{"formula": "PtNi2Cu5", "sg": "Pbam", "case": "Ag substituting for Pt, 1 in 4", "xc": "HSE06", "substitution energy E_sub [eV]": 0.93}